Simulation summary

Crystal; Space group; Theory; Result
Ti12Al3Ge; Pmmm; r2SCAN; "Ge 4p orbital occupancy per atom 3.4; centre of gravity of the occupied Ge 4p states with respect to the Fermi energy -3.24 eV"
ZnIn4Ga; I422; r2SCAN; "volume-specific absorption cross-section σ_abs/V of a small sphere in H₂O (400–700 nm) 3.6 μm²/μm³; volume-specific absorption cross-section σ_abs/V of a small sphere in H₂O (700–1350 nm) 0.96 μm²/μm³"